DFT results

Calculations on SnTaC$_2$ in P6$_3$mc with SCAN yield a N(E) within ~0.4 eV of E$_F$ of 0.290 states/eV per atom.

Calculations on L21 InMnCu$_2$ with DFT-PBEsol yield a N(E) within ~0.4 eV of E$_F$ of 0.379 states/eV per atom, a spin polarisation in the vicinity of the Fermi level of -16.83 % and a highest spin moment of any atom of 3.543 μB.

Calculations on Mo$_2$NbTi in C2/m with LDA+SOC yield a N(E) within ~0.4 eV of E$_F$ of 1.042 states/eV per atom.

Calculations on rutile VO2 in P42/mnm with DFT-PBE yield a N(E) within ~0.4 eV of E$_F$ of 0.521 states/eV per atom, a spin polarisation in the vicinity of the Fermi level of 79.46 % and a highest spin moment of any atom of 0.907 μB.

Calculations on Pd2Ni2SeSTe2 in P3m1 (2 + 2 superlattice) with DFT-PBE yield a N(E) within ~0.4 eV of E$_F$ of 0.609 states/eV per atom.

With DFT (LDA), we obtain for PtSTe in P3m1 a N(E) within ~0.4 eV of E$_F$ of 0.286 states/eV per atom.

Calculations on TaNbSeSTe2 in P3m1 (1 + 1 superlattice) with DFT (LDA) (remark: doubtful: the average over energy may be far from the value at the Fermi level itself, and can even change the other way) yield a N(E) within ~0.4 eV of E$_F$ of 0.740 states/eV per atom.

With DFT-PBEsol, we obtain for CaAlIn in P-4m2 (2 + 2 superlattice) a N(E) within ~0.4 eV of E$_F$ of 0.501 states/eV per atom.